When an O atom (neighbours Ga at 1.83 Å (which has 4 O), Ga at 1.83 Å (4 O), In at 2.08 Å (5 O)) in amorphous InGaZnO4 of low density (5.53 g/cm³) (defect-free, quenched sample 4, 1 eV broadening, energy scale calibrated to ZnO's measured peak) is calculated with r2SCAN with half a core hole (remark: such values missed their lab check; a learned potential made the glass), the oxygen K-edge photoabsorption onset (defined by σ reaching 0.25 Mb) is 533.18 eV, the centroid energy of the O K-edge absorption spectrum between 528 and 548 eV is 539.13 eV, the photon energy of the 1st of 2 absorption maxima at the oxygen K edge is 535.5 eV and the photon energy of O K-edge absorption peak 2 of 2 is 538.1 eV.